(001)-oriented Bi5InO6(NO3)4F2 surface in P2, atoms: as cut; r2SCAN+rVV10; semilocal ionisation energy: 8.59 eV; semilocal electron affinity: 5.66 eV
(010)-oriented Cs3Tb2Te2BrCl4 surface in Pmmn, against: Si; r2SCAN+rVV10 (remark: 4f levels left out); semilocal ionisation energy: 4.82 eV; semilocal electron affinity: 2.63 eV
InAsO4 (indium arsenate) in Pnma, (110) surface plane; r2SCAN+rVV10; semilocal ionisation energy: 8.32 eV; semilocal electron affinity: 5.45 eV
Li2CaSiS4 in I-42m, (100) surface; r2SCAN+rVV10; semilocal ionisation energy: 6.79 eV; semilocal electron affinity: 3.75 eV
ThHfO4 in C2/c, (010) surface; r2SCAN (remark: about 0.8 eV less on a face of like energy); semilocal ionisation energy: 7.59 eV; semilocal electron affinity: 2.41 eV
(001)-oriented W2Re2O13 surface in C2; r2SCAN+U+rVV10; semilocal ionisation energy: 8.84 eV; semilocal electron affinity: 5.88 eV
(001)-oriented BeAu2O4 surface in P4/nmm; r2SCAN+rVV10; semilocal ionisation energy: 8.30 eV; semilocal electron affinity: 6.57 eV
NdTaO4 (neodymium tantalate) in P2_1/c, (100) surface plane; r2SCAN (remark: about 1.2 eV more on a face of like energy; 4f levels left out); semilocal ionisation energy: 5.97 eV; semilocal electron affinity: 1.84 eV
TlCuZn10S12 in P3, (11-20) surface, against: water; r2SCAN; semilocal ionisation energy: 5.51 eV; semilocal electron affinity: 4.44 eV
Li2TeO4 (lithium tellurate) in P4_122, (100) surface plane; r2SCAN+rVV10; semilocal ionisation energy: 6.79 eV; semilocal electron affinity: 3.51 eV
(01-12)-oriented α-gallium arsenate surface; r2SCAN+rVV10; semilocal ionisation energy: 9.10 eV; semilocal electron affinity: 5.00 eV
(10-14)-oriented CsNdTe2 surface in R-3m, atoms: as cut; r2SCAN+rVV10 (remark: 4f levels left out); semilocal ionisation energy: 4.41 eV; semilocal electron affinity: 2.97 eV
AcAsS in Pnma, (001) surface; r2SCAN+rVV10 (remark: about 1.4 eV less on a face of like energy); semilocal ionisation energy: 5.01 eV; semilocal electron affinity: 4.40 eV
(010)-oriented Li3TlGa2O6 surface in Pc; r2SCAN+rVV10; semilocal ionisation energy: 6.18 eV; semilocal electron affinity: 4.48 eV
(001)-oriented Ag3InF6 surface in P2_1/c, atoms: as cut; r2SCAN+rVV10; semilocal ionisation energy: 5.60 eV; semilocal electron affinity: 4.39 eV
(001)-oriented Ga5TiO9F surface in C2/m; r2SCAN+rVV10; semilocal ionisation energy: 9.93 eV; semilocal electron affinity: 6.76 eV